Computed values

MgZnSe₂ (space group No. 113), 2/2 superlattice by r²SCAN => electron effective mass m* 0.19 m₀
Sr2AuBi (space group Fm-3m) by GGA-PBEsol => mean atomic volume 30 Å^3/atom
HfScNb₂ (space group No. 35) by GGA-PBEsol => mean atomic volume 20 Å^3/atom
VZnAlGa (space group No. 119), 3/3 superlattice by MS-PBEl (remark: doubtful: it includes the strain energy of another functional's geometry) => formation energy from the elements -0.2 eV atom⁻¹